First-principles data

Formula, System, Functional, Remark, Work function [eV]
GaAl3N3Sb, "neutral Va_Sb in a sheet, 32-atom supercell", TM, doubtful, 4.38